HSE06-D3(BJ)//r2SCAN+rVV10 predicts that the reaction GaCH3(g) → GaCH3* (adsorption of a growth species) on clean GaN(10$\bar{1}$0) surface (surface supercell of 1.32 nm²) (remark: not checked against measurements) has an adsorbate binding energy E$_{b}$ (negative if bound) of -2.63 eV. RPBE-D3//r2SCAN+rVV10 predicts that AlCl3 on 1 ML F-capped Si(111) (one F atop each top Si) (associative (non-dissociative) adsorption at 0.87 nm⁻²) (remark: not checked against measurements; an idealized termination) has a binding energy relative to ½ Al$_{2}$Cl$_{6}$ (negative = more stable than ½ Al$_{2}$Cl$_{6}$) of 0.21 eV.